{"formula": "monoclinic Ca2SiO4", "sg": "P2_1/m", "xc": "r2SCAN+D3(BJ)-ATM", "E − E(Pnma) [meV atom⁻¹]": 31.39}
{"formula": "hexagonal TlAgTe", "sg": "P-6m2", "xc": "r2SCAN+SOC", "remark": "doubtful: it includes the strain energy of another functional's geometry", "E − E(Pnma) [meV atom⁻¹]": 26.80}
{"formula": "hexagonal NiGe", "sg": "P6/mmm", "xc": "AM05", "remark": "doubtful: it includes the strain energy of another functional's geometry", "E − E(Pnma) [meV atom⁻¹]": 87.56}
{"formula": "tetragonal CaH2", "sg": "P4_2/mnm", "xc": "DFT (PBEsol)", "E − E(Pnma) [meV atom⁻¹]": 157.5}
{"formula": "cubic ZrO2", "sg": "Fm-3m", "xc": "r2SCAN meta-GGA", "E − E(Pnma) [meV atom⁻¹]": -32.73}
{"formula": "hexagonal WP", "sg": "P-6m2", "xc": "HSE06 hybrid DFT", "remark": "doubtful: it includes the strain energy of another functional's geometry", "E − E(Pnma) [meV atom⁻¹]": -35.93}